compound; symmetry; system; functional; remark; result
gas-phase reaction Al(C2H5)2(CH3O) + CH3OH → Al(C2H5)(CH3O)2 + C2H6; -; -; CCSD(T)//ωB97X-D3(BJ); the same calculation in ωB97M-V missed its lab check on activation energies; 298 K activation enthalpy for the singlet channel measured from the separated-reactant asymptote -16.9 kJ/mol
monoclinic HfO2; P21/c; Sc on Hf's site next to a vacancy of O, charge +2, spin 1/2, on the O site with 3 Hf at a mean 2.08 Å, about C1 symmetry, nucleus: O with 3 Hf at 2.04 to 2.19 Å, 2.56 Å from the atom with the most spin; r2SCAN on HSE06 geometries; -; "nuclear quadrupole coupling constant of ¹⁷O -2.15 MHz; spin-up minus spin-down electron count in the atom's Voronoi cell 0.118 electrons"
SF6 on the (101) surface of α-cristobalite SiO2 carrying 4.9 F atoms per nm²; -; adsorbed without dissociation, 0.61/nm²; r2SCAN+rVV10; not checked against measurements; Ead (negative values indicate attraction to the surface) -0.28 eV
O(2×1)/W(110) with threefold-hollow adsorption at θ_O = 0.5; -; "surface W atom (bonded to 2 O and 10 W, and to S of the adsorbate; 1.1 Å below the adsorbate-free surface's top heavy atom) beside reacted EtSH (split into C2H5S (on W) and H (on W)), 0.88 nm⁻² coverage"; PBEsol ΔSCF on r2SCAN+rVV10 geometries; "its lab check passed, but had no case like this; other products may be lower"; "EB(W 4f7/2) (EF = 0, calibrated to one experimental line) 31.83 eV; tungsten 4f7/2 core-electron binding energy shift (ΔCEBE) from the same level in the substrate 0.44 eV"
aqueous conversion of [CrO3(C2H4O2)] (tetrahedral, singlet, ligand bound by 1 carboxyl O, protonated at carboxyl O) to [CrO2(C2H3O2)(OH)] (tetrahedral, singlet, ligand bound by 1 carboxyl O); -; "balanced by liquid water; ligand, in any protonation state: acetate"; r2SCAN-D4/SMD//B3LYP-D4 with no outer waters; not checked against measurements; standard Gibbs energy difference (products − reactants) at 25 °C 0.4 kJ/mol
polar orthorhombic (Pca21) Hf0.5Zr0.5O2 with uncompensated vacancies on 3.12% of the O sites; -; clamped to the polar phase's (111) plane at +2% biaxial strain, in its own lowest orientation, one quasi-random Hf16Zr16O62 cell; r²SCAN; not checked against measurements; energy difference from the polar Pca2_1 film, E − E_film(Pca2_1) 0.0 meV per formula unit
the aqueous equilibrium [Ce(C3H2O4)2(H2O)4]⁻ + C3H2O4²⁻ ⇌ [Ce(C3H2O4)3(H2O)2]³⁻ + 2 H2O; -; ligand, in any protonation state: malonate; PBE0-D3(BJ)/SMD//B3LYP-D4 with 12 explicit outer waters; "the same calculation in ωB97M-V/SMD missed its lab check; the method's mean absolute error on like measurements is 3.3 log units"; log K for binding at 25 °C -0.8
Pca2₁ ZrO2 with 6.25% Nd on cation sites, compensated by vacancies on 1.56% of O sites; -; (111) film, +2% biaxial strain, Zr30Nd2O63 SQS cell, single domain, axis 1 = long axis, axis 3 ∥ P (fluorite reference); PBEsol; not checked against measurements; "piezoelectric tensor component e33 -1.71 C/m2; piezoelectric tensor component e31 -2.43 C/m2; piezoelectric tensor component e32 -2.28 C/m2; piezoelectric tensor component e15 -0.39 C/m2; piezoelectric tensor component e24 0.79 C/m2"
C diffusion along the coincidence interface of Ir(111) with two sheets of graphene; -; 13:16 coincidence cell, 13.9° rotation, graphene strained -0.5% and -0.5%; r2SCAN+rVV10; "the same calculation in r2SCAN missed its lab check; an idealized interface"; E_seg relative to the most stable bulk Ir site (negative = bound) -2.25 eV
amorphous In-Ga-Zn oxide (In:Ga:Zn = 3:1:2); -; "Ga atom (bonded to 5 O; 3.73 Å from the defect) at interstitial H (charge +1; as a hydroxyl; nearest metals Zn at 2.4 Å, In at 2.5 Å, Zn at 2.7 Å, In at 2.8 Å and Ga at 2.8 Å)"; HSE06 on r2SCAN geometries; "such values missed their lab check; a learned potential made the glass"; ⁷¹Ga QCC (C_Q) -5.9 MHz
Al(N(CH3)2)3* on Al/Ru-terminated RuAl(110); -; -; rev-vdW-DF2; -; "vibrational zero-point energy change accompanying adsorption -0.01 eV; total net Bader charge summed over the adsorbate atoms 0.16 e; ΔΦ upon adsorption (1 adsorbate per 1.77 nm²) -0.84 eV; highest harmonic wavenumber of the adsorbate 3109 cm⁻¹"
AlN(10-10), with one NH2 on each top Al and one H on each top N; -; "band of the twist of NH2 bonded to Al and Hf (mixed with the bend of NH bonded to three Al; one mode per cell) at the reacting site after the step N-H* + N-Hf(NH2)3* → (N)2Hf(NH2)2* + NH3 (earlier: HfCl4 binds at N-H and loses Cl as HCl, then NH3 replaces the grafted group's Cl with NH2, releasing HCl (three times)), 0.9 nm² cell"; rev-vdW-DF2; the product may have lower forms; harmonic wavenumber 975 cm⁻¹
diffusion of Mg within the plane of the Σ3 (112)/[1-10] symmetric tilt GB of FCC Rh; -; -; RPBE; the same calculation in r2SCAN missed its lab check; "Mg_Rh–V_Rh pair migration barrier along [1-10] 1.30 eV; Mg_Rh–V_Rh pair migration barrier along [11-1] 1.40 eV; Mg interstitial(cy) migration barrier along [1-10] 0.62 eV; Mg interstitial(cy) migration barrier along [11-1] 0.62 eV"
a-InGaO (In:Ga = 2:1); -; "In atom (bonded to 7 O; 3.90 Å from the defect) at an O vacancy (charge 0; the missing O was bonded to 4 In; nearest metals In at 1.8 Å, In at 1.9 Å, In at 2.4 Å, In at 2.5 Å and Ga at 3.5 Å)"; HSE06 on r2SCAN geometries; "such values missed their lab check, which had only other elements; a learned potential made the glass"; C_Q (e²qQ/h) of ¹¹⁵In -254 MHz
ZrO2; P42/nmc; interstitial C; DD-RSH-CAM; -; nearest-neighbour C–O distance, charge state -2 1.40 Å
adsorbate-free Ge(100) with buckled Ge-Ge dimers in a p(2×2) arrangement; -; "C atom (bonded to O and Co; one of 2 alike) of intact adsorbed CoCp(CO)2, 0.78 nm⁻² coverage"; r2SCAN on r2SCAN+rVV10 geometries; less sure, as electrons probably drifted into a level that the hole pulls down; "q_Bader(C) with the core hole (hole charge included) 0.35 e; number of electrons gained by the adsorbate on core-hole formation from Bader analysis, which overestimates the charge transfer 0.57"